## In2ScAlN4 [P3m1]
SevenNet-0 (machine-learned potential) results
wavenumber of the lowest-lying optical phonon at the Brillouin zone centre (negative if imaginary): 62.04 cm⁻¹

## KBaTi2O6 [P4/mmm]
SevenNet-0 (machine-learned potential) results
wavenumber of the lowest-lying optical phonon at the Brillouin zone centre (negative if imaginary): -214.3 cm⁻¹

## RuTiAl2 [Fm-3m]
MACE-MPA-0 (machine-learned potential) results
wavenumber of the lowest-lying optical phonon at the Brillouin zone centre (negative if imaginary): 112.6 cm⁻¹

## wurtzite AlP, on the lattice of GaP
PBE results
wavenumber of the lowest-lying optical phonon at the Brillouin zone centre (negative if imaginary): 105.5 cm⁻¹
direction-averaged optical dielectric constant: 8.204
experiment: unstrained AlP (sphalerite, F-43m): electronic permittivity 7.5 (derived from refractive index measurements)

## Si5C4Ge [I-4], +1% biaxial strain in the (001) plane, other dimensions held
PBE results
wavenumber of the lowest-lying optical phonon at the Brillouin zone centre (negative if imaginary): 217.8 cm⁻¹

## cubic ReO3, +1.5% biaxial strain in the (110) plane
PET-OMat-S (machine-learned potential) results
wavenumber of the lowest-lying optical phonon at the Brillouin zone centre (negative if imaginary): 306.9 cm⁻¹

## SrNaIn2 [Fm-3m], -1.6% uniaxial strain along [110]
PET-OMat-S (machine-learned potential) results
wavenumber of the lowest-lying optical phonon at the Brillouin zone centre (negative if imaginary): 56.47 cm⁻¹

## Al2NP [P3m1], at 20 GPa
r2SCAN results
wavenumber of the lowest-lying optical phonon at the Brillouin zone centre (negative if imaginary): 49.35 cm⁻¹

## glaserite-type K3NaSe2O8, -1.5% uniaxial strain along [1-100]
PBEsol results
wavenumber of the lowest-lying optical phonon at the Brillouin zone centre (negative if imaginary): 20.25 cm⁻¹
direction-averaged optical dielectric constant: 2.568
n∞ (orientational average): 1.603

## Li2CdSiSe4 [I-4]
PBE+D4 results
wavenumber of the lowest-lying optical phonon at the Brillouin zone centre (negative if imaginary): 53.18 cm⁻¹

## Al3P2As [P3m1]
PET-OMat-S (machine-learned potential) results
wavenumber of the lowest-lying optical phonon at the Brillouin zone centre (negative if imaginary): 75.18 cm⁻¹

## C [R-3m]
LDA results
wavenumber of the lowest-lying optical phonon at the Brillouin zone centre (negative if imaginary): 18.24 cm⁻¹

## WTiC2 [P-6m2]
PBEsol results
wavenumber of the lowest-lying optical phonon at the Brillouin zone centre (negative if imaginary): 257.6 cm⁻¹

## Cd2HfSnO6 [I4/m]
MACE-MPA-0 (machine-learned potential) results
wavenumber of the lowest-lying optical phonon at the Brillouin zone centre (negative if imaginary): -189.3 cm⁻¹

## Cd2PI [P3m1], +3% uniaxial strain along [11-20]
MACE-MPA-0 (machine-learned potential) results
wavenumber of the lowest-lying optical phonon at the Brillouin zone centre (negative if imaginary): 32.37 cm⁻¹

## Ge3Si [P3m1]
LDA results
wavenumber of the lowest-lying optical phonon at the Brillouin zone centre (negative if imaginary): 61.02 cm⁻¹